Ru<sub>2</sub>ThGe<sub>2</sub> (I4/mmm, #139) by r2SCAN meta-GGA => net magnetic moment μ 0.00 μB/atom
Hf<sub>16</sub>Li<sub>32</sub>AsN<sub>31</sub> (P3m1, #156) by r2SCAN meta-GGA => net magnetic moment μ 0.00 μB/atom
monoclinic LaTaO4 (P21/c) by r2SCANh => net magnetic moment μ 0.00 μB/atom
Fe2PtB (Cmcm) by r2SCAN meta-GGA => net magnetic moment μ 0.14 μB/atom
Pd<sub>6</sub>Na<sub>2</sub>SiH (Fm-3m, #225) by r2SCAN meta-GGA => net magnetic moment μ 0.00 μB/atom
K4TiSiAs4 (I222) by r2SCAN+rVV10 => net magnetic moment μ 0.00 μB/atom
Zr<sub>6</sub>Tb<sub>6</sub>N<sub>11</sub> (P-31m, #162) by r2SCAN meta-GGA (remark: 4f moments left out) => net magnetic moment μ 0.00 μB/atom
TaNi5PtTe2 (C2/m) by r2SCAN meta-GGA => net magnetic moment μ 0.00 μB/atom
Sn<sub>4</sub>RhSc<sub>4</sub> (C2/m, #12) by r2SCAN meta-GGA => net magnetic moment μ 0.00 μB/atom
Mn1 Os3 Y2 (P63/mmc) by r2SCAN meta-GGA => net magnetic moment μ 0.00 μB/atom
Cr<sub>5</sub>Ga<sub>2</sub>S<sub>8</sub> (C2/m, #12) by r2SCAN meta-GGA => net magnetic moment μ 0.00 μB/atom
AlGa<sub>2</sub>N<sub>3</sub> (I-4m2, #119) by r2SCAN meta-GGA => net magnetic moment μ 0.00 μB/atom
CuTa3S6 (Cmc21) by r2SCAN meta-GGA => net magnetic moment μ 0.00 μB/atom
Mn<sub>8</sub>Ca<sub>3</sub>NaO<sub>16</sub> (Pm, #6) by r2SCAN+U (remark: the magnetic order is undecided) => net magnetic moment μ 1.11 μB/atom
Al<sub>5</sub>NiTi (P4/mmm, #123) by r2SCAN meta-GGA => net magnetic moment μ 0.00 μB/atom
Ge<sub>2</sub>AsTe<sub>3</sub>I (R-3m, #166) by r2SCAN+D4 => net magnetic moment μ 0.00 μB/atom